First-principles data

At the r²SCAN level, tetragonal SrZnSbF (P4/nmm) shows a percent change of axes for 1 percent of volume (a) of 0.25 and a percent change of axes for 1 percent of volume (c) of 0.50. According to r2SCAN+U, elpasolite (NH$_4$)$_2$NaCrF$_6$ has an energy above hull of 0.0 meV/atom and a density of 2.46 g/cm³. At the r2SCAN + SOC level, negative charge carriers (e⁻) in triclinic CuC$_3$N$_3$H$_4$Br (P$\bar{1}$) shows a highest power factor over relaxation time (300 K) of 13 ×10¹⁰ W/(m K² s), a highest power factor over relaxation time (600 K) of 15 ×10¹⁰ W/(m K² s) and a highest power factor over relaxation time (900 K) of 16 ×10¹⁰ W/(m K² s). According to r²SCAN, CuGaSe2 (P3m1) (at 300 K) (remark: metallic, and in good metals electrons carry most of the heat; the lattice part leaves out scattering by electrons, so may be too high) has a lattice thermal conductivity (a) of 5.4 W/(m K), a lattice thermal conductivity (b) of 5.4 W/(m K) and a lattice thermal conductivity (c) of 3.8 W/(m K).